Calculated properties

[HSE06 on r2SCAN geometries] amorphous InGaZnO4 of low density (5.53 g/cm³), O atom (bonded to 3 In at 2.04 to 2.16 Å), defect-free, quenched sample 7 (remark: such values missed their lab check; a learned potential made the glass): ¹⁷O quadrupole coupling constant (C_Q) = 3.59 MHz
[BEEF-vdW on rescaled rev-vdW-DF2 geometries] Br substituting for one Si atom at a depth of 6.1 Å in Si-terminated CoSi2(111) (remark: the same calculation in rev-vdW-DF2 missed its lab check on pure metals; the thin clean slab is slightly more stable with its upper planes slid): formation energy of substitutional Br on the Si site relative to HBr(g) − 1/2 H2(g) and Si(s) = 3.42 eV
[transition-state theory on optB88-vdW//r2SCAN+rVV10] clean Cu(111), reaction CHO2* → H* + CO2 at a full inhibitor layer of HCOOH (bound by HCOOH → CHO2* + ½ H2; 6.7 per nm²), surface cell area 1.48 nm² (remark: r2SCAN+rVV10 missed its lab check on layers' densities and losses; a higher saddle may lie on the way; other bonds change too): log10 of the net rate per site in s⁻¹ at 150 °C, ignoring competing reactions = 4.6, log10 of the net rate per site in s⁻¹ at 250 °C, ignoring competing reactions = 6.3, log10 of the net rate per site in s⁻¹ at 350 °C, ignoring competing reactions = 7.5, log10 of the net rate per site in s⁻¹ at 450 °C, ignoring competing reactions = 8.4
[RPBE//rev-vdW-DF2] dissociation of adsorbed BHCl2 into adsorbed BHCl and Cl on W(110) (remark: not checked against measurements): reaction energy with each species adsorbed separately = -0.89 eV